Simulation summary

Q: What does GGA-PBEsol give for B5CN4 (Pmma)?
A: The average volume per atom is 6.0 Å^3/atom.